Calculated properties

When Sn substituting for In in In2GaTe3 (space group P-3m1) (12.5% Sn) is calculated with r²SCAN, the density of states within about 0.4 eV of the Fermi level is 0.414 states/eV per atom. When the (010) surface of TiW (space group Cmmm) (11.4 Å film) is calculated with PET-OMAD-S (machine-learned potential), the surface energy is 2.41 J/m2.